Simulation summary

We ran r²SCAN+rVV10 on trigonal TiS₂(0001) on a TiO₂(110) (P4₂/mnm) substrate and found that its work of separation is 0.297 J/m², its shortest distance across is 3.03 Å and its interface dipole is 0.196 eV.